Simulation summary

Within LAK, rhombohedral yttrium lutetium scandium oxide YLuSc2O6 [R3] (remark: doubtful: it includes the strain energy of another functional's geometry) is found to have an E_mix (ref. YSc3O6 and YLu3O6, both R3) of 10.53 meV/atom.